Calculated properties

* trigonal Sn<sub>7</sub>Ge<sub>3</sub>PbSi (space group P3m1, No. 156), at 1.5 gigapascals: HSE06 hybrid DFT volume 30.2 Å^3/atom
* Na2La4Ta2S11O (space group P1), at 6 GPa: DFT (PBEsol) volume 20.0 Å^3/atom